DFT results

Crystal, Space group, Case, Theory, Mean atomic volume [Å^3/atom]
Ga₂AlZn₃Y₆, Immm, +2.4% axial strain in the [001] direction, r2SCAN+D3(BJ)-ATM, 22.8